Computed values

initially bare InP(110), after adsorbing 12.2 F per nm², reaction F(g) → F(surface), 1.47 nm² cell | HSE06//r2SCAN+rVV10 (remark: r2SCAN+rVV10 missed its lab check on metals; a rebuilt layer, which a real surface needn't reach) | mean energy of reaction for building up this coverage from zero: -4.12 eV